DFT results

crystal  symmetry  case  functional  electron work function [eV]
Ti4AgAl5  P4/mmm  (110) surface, 4.0 Å film  PBEsol  3.95
ThCd2  P6/mmm  (10-11) surface, 10.6 Å film  HSE06  3.68